Q: What does GFN1-xTB (tight binding) give for Ga2Al2PAs3 (P-4m2)?
A: The volume is 22.6 Å³ per atom.

Q: What does r²SCAN+rVV10 give for SnHfS2Se2 (P3m1) (remark: doubtful: it includes the strain energy of another functional's geometry)?
A: The formation energy is -1.10 eV per atom.